First-principles data

According to PBEsol, Sn4Zr4CN (space group C2/m) has an average Sn-site bond length (3 nearest neighbors) of 2.372 Å.